Calculated properties

Formula, Case, Functional, Remark, "Frequency of the lowest phonon-scattering resonance, sharp or broad, determined from scattering phase shifts [THz]"
4H-SiC, "Ge at the C position (Ge_C), 4H, hex. C lattice site, uncharged", HSE06 (partly with r2SCAN force constants) + T-matrix, not checked against measurements, 5.3
AlN, "Ge at the Al position (Ge_Al), net charge +1 e", r2SCAN + T-matrix, not checked against measurements; the defect's scattering is probably a little low; a charged defect's resonance can depend on the cell's size, 6.7